{"formula": "InGa₂AlS₆", "sg": "#146", "xc": "PBE", "mean electron mass [electron masses]": 0.09}
{"formula": "CaAg₂GeO₄", "sg": "#121", "case": "+1.6% strain applied along the [100] axis", "xc": "PBEsol", "mean electron mass [electron masses]": 0.21}
{"formula": "LiMn₂InTe₄", "sg": "#121", "xc": "PBEsol", "mean electron mass [electron masses]": 0.79}
{"formula": "CdHg₃I₈", "sg": "#111", "xc": "PBEsol+D3(BJ)", "mean electron mass [electron masses]": 0.20}
{"formula": "Ge₄SSe₃", "sg": "#6", "case": "at p = 4 GPa", "xc": "LDA", "remark": "doubtful: the gap is so narrow that the bands may be inverted", "mean electron mass [electron masses]": 0.16}
{"formula": "tantalum(V) oxide", "sg": "#65", "case": "+3% strain applied along the [100] axis", "xc": "PBEsol", "remark": "doubtful", "mean electron mass [electron masses]": 0.39}
{"formula": "ZrGe₃O₈", "sg": "#71", "xc": "LAK", "mean electron mass [electron masses]": 0.31}
{"formula": "cubic CsPbBr3", "sg": "Pm-3m", "case": "+1.5% biaxial strain in the (001) plane, other dimensions held", "xc": "LDA", "mean electron mass [electron masses]": 0.18}
{"formula": "SiGe₃O₈", "sg": "#5", "case": "-2% strain applied along the [010] axis", "xc": "r2SCAN", "mean electron mass [electron masses]": 0.49}
{"formula": "Ga₃AlO₆", "sg": "#8", "case": "-2.4% strain applied along the [010] axis", "xc": "PBE", "mean electron mass [electron masses]": 0.27}
{"formula": "lanthanum scandium oxide", "sg": "#156", "case": "at p = 8 GPa", "xc": "r2SCAN", "mean electron mass [electron masses]": 1.06}
{"formula": "MgZn₅O₆", "sg": "#8", "xc": "LDA", "mean electron mass [electron masses]": 0.18}
{"formula": "CsH2PO4", "sg": "P21/m", "case": "-0.75% biaxial strain in the (001) plane", "xc": "PBE", "mean electron mass [electron masses]": 0.48}
{"formula": "WMoSe₄", "sg": "#187", "xc": "LDA", "mean electron mass [electron masses]": 0.47}
{"formula": "As₄Se₄BrClI₂", "case": "2D sheet", "xc": "TPSS", "remark": "doubtful: the k-points may have missed a band edge, or a crossing of bands", "mean electron mass [electron masses]": 0.44}
{"formula": "corundum-type chromic oxide", "case": "(112̄0) biaxial strain, ε_∥ = +1%, ε_⊥ = 0", "xc": "PBEsol", "mean electron mass [electron masses]": 1.86}